First-principles data

| Compound | Case | Method | Remark | ²⁹Si isotropic hyperfine coupling constant [MHz] | ²⁹Si dipolar hyperfine coupling T (A∥ = a<sub>iso</sub> + 2T) [MHz] |
|---|---|---|---|---|---|
| diamond cubic Si | substitutional platinum impurity next to the oxygen interstitial (Pt<sub>Si</sub>–O<sub>i</sub>), charge -1, spin 1/2, about Cs symmetry, nucleus: Si with 1 Pt at 2.29 Å and 3 Si at 2.32 to 2.40 Å, 2.29 Å from the atom with the most spin | DD-PBE0 on HSE06 geometries | sensitive to the k-mesh; rough, as it's sensitive to the k-mesh; the isotropic part lacks core polarization | 16.2 | -0.35 |